Calculated properties

crystal, space group, theory, remark, formation energy referenced to the Pm-3m phases of SrTiO3 and SrZrO3 [meV/atom]
Sr2ZrTiO6, Fm-3m, RPBE, doubtful: the cell and its end members may not have kept one structure, 2.648